DFT results

compound; case; theory; length of the new gallium–nitrogen bond in the reaction product [Å]; length of the new gallium–hydrogen bond in the reaction product [Å]
hydrogen-covered AlN(000-1); reaction GaCl(g) + H* → GaHCl* (insertion in a surface bond) at a surface N atom, H on three top atoms in four, 1.00 nm² cell; r2SCAN+rVV10; 2.05; 1.56